We ran MS0 on NaGaW2O8 [P-3m1] and found that its formation energy is -2.11 eV/atom.

We ran r2SCAN on Li3YBi2 [P-3m1] and found that its density of states within about 0.2 eV of the Fermi level is 0.037 states/eV per atom.

When tetragonal BaLaAlO4 [I4mm] is calculated with PBEsol, the formation energy is -3.20 eV/atom.

We ran SevenNet-l3i5 (machine-learned potential) on Fe7Ni [Fm-3m] (remark: not the ground state) and found that its lowest optical phonon at the zone centre (negative if imaginary) is 100.5 cm⁻¹.

We ran r2SCAN on orthorhombic La2Ni3 [Cmce] (+1% [001] uniaxial strain) and found that its longest distance from Ni to its first shell of neighbours is 2.506 Å and its mean transverse strain is -0.427 %.

When Sr3IrC3P2N [Pm] is calculated with PBEsol, the bulk modulus is 32 GPa.

When orthorhombic WPd3Rh5 [Imm2] is calculated with r2SCAN, the density of states within about 0.2 eV of the Fermi level is 0.947 states/eV per atom.

When CsH3Cd2S2O10 [C2/m] is calculated with SevenNet-0 (machine-learned potential) (remark: doubtful: it relaxed to a cell whose proportions differ from the given one's by over 8%), the formation energy is -1.42 eV/atom.

When zinc-blende MgSe [F-43m] (+1.5% biaxial strain in the (001) plane) is calculated with PBEsol, the median energy of the optical transitions is 5.858 eV, the energy relative to the unstrained cell is 1.319 meV/atom and the mean in-plane stress, positive in tension is 0.561 GPa.

When rhombohedral AgSb2Te4 [R-3m] is calculated with rev-vdW-DF2, the formation energy is -0.09 eV/atom.

When rhombohedral YNi2TaO6 [R3] is calculated with PBEsol (remark: without LO-TO splitting), the highest zone-center phonon is 716 cm-1.

We ran rVV10 on tetragonal C4H12Cl2CuN20 [P4nc] and found that its formation energy is -0.03 eV/atom.

When trigonal Fe2Si [P-3m1] (+1% biaxial strain parallel to (0001), zero out-of-plane strain) is calculated with HSE06, the density of states within about 0.2 eV of the Fermi level is 0.361 states/eV per atom, the spin polarisation near the Fermi level is -29.31 % and the largest spin moment on one atom is 2.990 μB.

When rhombohedral InGa4As3P2 [R3m] is calculated with r2SCAN, the volume is 22.8 Å³/atom.

When Cu2CoCl4 [I-42m] is calculated with MACE-MPA-0 (machine-learned potential), the bulk modulus is 18 GPa.

When monoclinic Sc5GaN6 [C2/m] is calculated with HSE06 (remark: doubtful), the electron effective mass is 0.31 m_e.